Calculated properties

B2 ZrRu (space group #221) / phonons alone in PBEsol, at 300 K / mean free path of electrons at 300 K: 32.1 nm
cinnabar (HgS) (space group P3221) / HSE06 with spin-orbit coupling / excess of the least direct gap over the band gap by HSE06 with spin-orbit coupling: 0.07 eV / narrowing of HSE06's band gap by spin-orbit coupling: 0.02 eV
monoclinic Cu2GeTe3 (space group #6) / rev-vdW-DF2 / formation energy: -0.04 eV/atom [measured: Cu2GeTe3 (phase not stated): formation enthalpy -92 kJ/mol (298 K, EMF)]
orthorhombic BeBr2 (space group #72) / G0W0 from r2SCAN (with r2SCAN's spin-orbit coupling added) / calculated least direct gap by G0W0 with spin-orbit coupling: 8.01 eV / calculated excess of the least direct gap over the band gap by G0W0 with spin-orbit coupling: 0.00 eV
orthorhombic RbIBrCl (space group #62) / r2SCAN+rVV10 (remark: without LO-TO splitting) / highest zone-center phonon: 211 cm-1
monoclinic AlPN2 (space group #9) / r2SCAN meta-GGA / calculated band gap: 2.50 eV
rhombohedral Tl2Sn2Se3 (space group #166) / DFT (PBE) / density: 6.75 g/cm³ / energy above competing phases: 4 meV/atom / cohesive energy: 3.01 eV/atom / states at Fermi level: 0.02 per eV per atom
MgZn(OH)4 (space group P-3m1) / rev-vdW-DF2 / density: 3.20 g/cm³ / energy above competing phases: 27 meV/atom
LaOI (space group R-3m) / r2SCAN+D4 / density: 5.69 g/cm³ / energy above competing phases: 134 meV/atom
AgBiF4 (space group P4/mmm) / HSE06 hybrid DFT / calculated band gap: 3.81 eV
orthorhombic TiP2S6 (space group #43) / DFT (PBEsol) / mean linear thermal expansion at 300 K in the full quasi-harmonic approximation by PBEsol: 12.7 10⁻⁶/K / share of the other modes' expansion at 300 K that stiffening modes cancel, by PBEsol: 12 %
tetragonal BaAl2Te4 (space group #97), temperature: 300, carriers: electrons, doping: 19 / AMSET in r2SCAN with spin-orbit coupling / mobility of electrons at 300 K by AMSET: 63 cm²/(V s) / Seebeck coefficient with 10¹⁹ electrons per cm³ at 300 K by AMSET: -177 μV/K / peak power factor with electrons at 300 K by AMSET: 6.7 μW/(cm K²)
rhombohedral YHF (space group #166) / r2SCAN+rVV10 / calculated band gap: 0.00 eV
NASICON-type RbSn2(PO4)3 / r2SCAN meta-GGA / mean linear thermal expansion at 300 K in the full quasi-harmonic approximation by r2SCAN: 7.1 10⁻⁶/K / share of the positive part of the expansion at 300 K that modes with a negative Grüneisen parameter cancel, by r2SCAN: 7 % / lowest thermal expansion in any direction at 300 K by r2SCAN: 2.1 10⁻⁶/K / highest thermal expansion in any direction at 300 K by r2SCAN: 9.5 10⁻⁶/K / thermal expansion along the least expanding axis at 300 K by r2SCAN: 2.1 10⁻⁶/K
monoclinic SrHg2Sn2 (space group #12) / r2SCAN, for the best-conducting or the mean polarisation / energy of the lowest plasmon for the best-conducting or the mean polarisation: 10.85 eV
Lu2GeC (space group P63/mmc) / r2SCAN+rVV10 / width of the hyperbolic range of photon energy: 0.78 eV / chroma C*: 1 / lightness L*: 77 / redness a*: -1 / yellowness b*: 0.00 / least plasma energy over polarisations: 1.05 eV